Simulation summary

OFR2 run on La7Ir3 (P6_3mc), neutral missing La atom (site 1 of 3), 40-atom cell finished: density of states within about 0.4 eV of the Fermi energy = 1.081 states/eV per atom
DFT (r2SCAN) run on Mo4NiCuAl10 (Pmmm), neutral missing Al atom (next to 6 Al, 2 Cu and 4 Mo), 32-atom cell finished: density of states within about 0.4 eV of the Fermi energy = 0.448 states/eV per atom, spin polarization near the Fermi level = -41.69 %, net spin magnetic moment per cell = 3.643 μ_B, maximum local spin moment = 0.792 μ_B
DFT-PBEsol run on Ga6N2PAs3 (P1) finished: density of states within about 0.4 eV of the Fermi energy = 0.078 states/eV per atom
hybrid DFT (HSE06) run on NbW6Mo (Cmmm), Ta atom occupying a Nb lattice site, 1 in 4 finished: density of states within about 0.4 eV of the Fermi energy = 0.315 states/eV per atom
DFT (r2SCAN) run on Y2Pd5Cu5 (Pmmm), Zr atom occupying an Y lattice site (18-fold site), 1 in 4 finished: density of states within about 0.4 eV of the Fermi energy = 0.372 states/eV per atom
DFT-PBEsol run on Ti2FeIr2PdZnGa (I2_12_12_1) finished: density of states within about 0.4 eV of the Fermi energy = 0.366 states/eV per atom, spin polarization near the Fermi level = 8.15 %, maximum local spin moment = 0.492 μ_B, energy of mixing ΔE_mix (reference states: Ti2FeIr2PdZn2 and Ti2FeIr2PdGa2, both in space group P-4m2) = -3.332 meV atom⁻¹
DFT (r2SCAN) run on Y4GeBi2Te (P2/m), I atom occupying a Te lattice site, 1 in 4 finished: density of states within about 0.4 eV of the Fermi energy = 0.198 states/eV per atom
DFT (LDA) run on Ba2Mg2Au2SiGe3 (C2) finished: density of states within about 0.4 eV of the Fermi energy = 0.285 states/eV per atom
r2SCAN+SOC run on Hf5AgSn3 (P6_3/mcm), Ti atom occupying a Hf lattice site (7-fold site), 1 in 20 finished: density of states within about 0.4 eV of the Fermi energy = 0.659 states/eV per atom
DFT (r2SCAN) run on Mg2Sc2RhAg3 (I4/mmm) finished: density of states within about 0.4 eV of the Fermi energy = 0.563 states/eV per atom, energy of mixing ΔE_mix (reference states: Sc4RhAg3 and Mg4RhAg3, both in space group P4/mmm) = -15.13 meV atom⁻¹
HISS run on Ba2Pt4Ga3Sb (C222), neutral Ga vacancy (4-fold site), 30-atom cell finished: density of states within about 0.4 eV of the Fermi energy = 0.345 states/eV per atom
HSEsol run on Co7NiB8 (Pm), neutral Co vacancy (site 6 of 7), 32-atom cell finished: density of states within about 0.4 eV of the Fermi energy = 0.209 states/eV per atom
DFT (r2SCAN) run on Hf3ZrMn2 (P4/mmm), neutral Hf interstitial, 24-atom cell finished: density of states within about 0.4 eV of the Fermi energy = 0.941 states/eV per atom
HSEsol+SOC run on Zr2Ta2MoC5 (C2/m) finished: density of states within about 0.4 eV of the Fermi energy = 0.222 states/eV per atom
DFT-PBEsol run on HfZrV4 (F-43m), neutral missing Zr atom, 24-atom cell finished: density of states within about 0.4 eV of the Fermi energy = 1.483 states/eV per atom
DFT-PBEsol run on IrPt2PdSi4 (Pm), Ge atom occupying a Si lattice site (site 4 of 4), 6.25% Ge finished: density of states within about 0.4 eV of the Fermi energy = 0.233 states/eV per atom
DFT-PBEsol run on Ta2MoSi2C5 (P3m1), neutral Si vacancy (site 2 of 2), 40-atom cell finished: density of states within about 0.4 eV of the Fermi energy = 0.433 states/eV per atom
HISS run on WMoS2Te2 (P21/m), I substituting for S (next to 3 W), 1 in 8 finished: density of states within about 0.4 eV of the Fermi energy = 0.221 states/eV per atom
DFT (r2SCAN) run on Ba3NiO5 (I4/mcm) finished: density of states within about 0.4 eV of the Fermi energy = 0.442 states/eV per atom, spin polarization near the Fermi level = -65.02 %, maximum local spin moment = 1.979 μ_B
DFT-PBEsol run on Fe3Co3Pt (I4mm) finished: density of states within about 0.4 eV of the Fermi energy = 1.069 states/eV per atom, spin polarization near the Fermi level = -57.44 %
DFT (r2SCAN) run on Ca2PdAu (P4/mmm), Na atom occupying a Ca lattice site, 1 in 16 finished: density of states within about 0.4 eV of the Fermi energy = 0.400 states/eV per atom
SOGGA run on Ca2Pd3Sb (P6_3/mmc) finished: density of states within about 0.4 eV of the Fermi energy = 0.489 states/eV per atom
DFT (r2SCAN) run on Si8C2Sn5Ge (I-42m) finished: density of states within about 0.4 eV of the Fermi energy = 0.208 states/eV per atom
DFT (r2SCAN) run on CaZrFe4Si4 (P4/mmm), Ge atom occupying a Si lattice site (5-fold site), 1 in 16 (remark: doubtful: it relaxed to a cell whose proportions differ from the given one's by over 8%) finished: density of states within about 0.4 eV of the Fermi energy = 0.452 states/eV per atom, spin polarization near the Fermi level = -8.66 %, net spin magnetic moment per cell = 39.52 μ_B, maximum local spin moment = 2.602 μ_B